| formula | system | functional | remark | ⁶⁷Zn quadrupolar coupling constant C_Q [MHz] |
|---|---|---|---|---|
| amorphous InGaZnO4 | Zn atom (bonded to 4 O; to 5 O without the defect; 3.46 Å from the defect) at interstitial H (charge -1; as H on metal; nearest metals Ga at 1.6 Å, Zn at 1.7 Å, In at 2.9 Å, Zn at 3.0 Å and Zn at 3.5 Å) | HSE06 on r2SCAN geometries | such values missed their lab check; a learned potential made the glass; usually not the lowest form at this charge; includes a lasting rearrangement of the glass | 25.8 |